Compound, Space group, Case, Theory, Remark, Result
gaseous GeH3(SiH3), -, name: (silyl)germane, B2GP-PLYP-D3(BJ)//ωB97X-D3(BJ), not checked against measurements, adiabatic IP 9.35 eV
amorphous indium gallium zinc oxide with an atomic ratio of In:Ga:Zn = 1:1:2, -, "H atom (neighbours Zn at 1.67 Å (which has 3 O), Zn at 1.72 Å (3 O), In at 2.36 Å (5 O); nearest O at 2.71 and 2.72 Å) at an O vacancy holding one H (charge +1; as H on metal; the missing O was bonded to 1 In, 1 Ga and 2 Zn; nearest metals Zn at 1.9 Å, Zn at 1.9 Å, In at 2.3 Å, Ga at 2.9 Å and Ga at 3.6 Å)", LAK on r2SCAN geometries, "such values missed their lab check, which had only other elements; a learned potential made the glass", ²H C_Q 0.053 MHz; electric-field-gradient (EFG) asymmetry η 0.73
an O vacancy in a stack of monoclinic HfO2(001) between TaN(001) electrodes, -, "7.6 Å from the electrode's outer plane at interface 1, in the monoclinic HfO2, at a site bonded to 3 Hf, 7.5×10¹³ per cm²", LAK, one site in one model; unstable Bader basins, Bader electrons gained by the electrode from the defect 0.00
HfO2, Pca21, "Ta on Hf's site, net spin 1 μB at charge 0 and 2 μB at charge -1", HISS, such values missed their lab check, free-to-bound emission linewidth at 0 K (hole capture in charge state -1) 0.58 eV